| formula | symmetry | case | method | electron affinity [eV] |
|---|---|---|---|---|
| AlYO3(11-20) | R-3c, #167 | 7.9 Å thin film | LDA | 2.9 |